{"compound": "atomic O adsorbed on Pt(111), with a quarter layer of O in fcc hollows (2×2)", "system": "adsorbate surface density 0.94 × 10¹⁸ m⁻²", "method": "vdW-DF2", "shortest bond from adsorbate O to surface Pt [Å]": 2.06}
{"compound": "near-interfacial V_O in an amorphous Al2O3/InGa3Zn2O8 bilayer, both layers amorphous", "system": "0.4 Å into the amorphous Al2O3 from interface 2, total charge +1, reaction: H in the O vacancy → the vacancy + H on a nearby anion", "method": "r2SCAN + transition-state theory with a kT/h prefactor", "remark": "one path at one site in one model; not checked against measurements", "log10 of the zero-point-corrected forward rate per second (at 125 °C)": -8.6, "log10 of the zero-point-corrected forward rate per second (at 400 °C)": 0.4}